compound  system  functional  remark  ¹¹⁵In NMR quadrupolar coupling parameter C_Q [MHz]  electric-field-gradient (EFG) asymmetry η
amorphous phase of InGaZnO4 (270 K/ps quench)  In atom (bonded to 6 O at 2.07 to 2.45 Å), pristine, quenched model 1  r2SCAN  such values missed their lab check, which had only other elements; a learned potential made the glass; the sign means little, as η is near 1  -188  0.94